Simulation summary

According to EAM (force field), Ni₂CoAl₄ (R3̄m) has an elastic constant C11 of 101.0 GPa, an elastic constant C12 of 101.8 GPa, an elastic constant C13 of 85.25 GPa, an elastic constant C33 of 119.4 GPa and an elastic constant C44 of 26.66 GPa.
At the PBEsol level, InGa₃N₃Sb (P3m1) (remark: doubtful: the cell is unstable against strain in DFT) shows an elastic constant C11 of 176.0 GPa, an elastic constant C12 of 68.77 GPa, an elastic constant C13 of 24.40 GPa, an elastic constant C33 of 72.19 GPa and an elastic constant C44 of -24.38 GPa.
At the PET-OMat-S (machine-learned potential) level, PbGeAs₂ (I4̄2d) (remark: doubtful: it relaxed to a cell whose proportions differ from the given one's by over 8%) shows an elastic constant C11 of 95.42 GPa, an elastic constant C12 of 55.47 GPa, an elastic constant C13 of 18.84 GPa, an elastic constant C33 of 44.84 GPa and an elastic constant C44 of 10.64 GPa.
According to HSE06, VIrCoGe (P4mm) (remark: doubtful: the cell is unstable against strain in DFT) has an elastic constant C11 of 223.0 GPa, an elastic constant C12 of 303.3 GPa, an elastic constant C13 of 146.1 GPa, an elastic constant C33 of 468.0 GPa and an elastic constant C44 of 49.51 GPa.